Formula  Space group  Case  Functional  Longest distance from Hf to its first shell of neighbours [Å]  Strain normal to the (010) plane [%]
ordered Hf₀.₅Zr₀.₅O₂  C2/m  (010)-plane biaxial strain: +0.5%  PBE  2.218  -0.452
ordered Hf₀.₇₅Zr₀.₂₅O₂  Amm2  (010)-plane biaxial strain: +0.75%  PBEsol  2.064  -0.584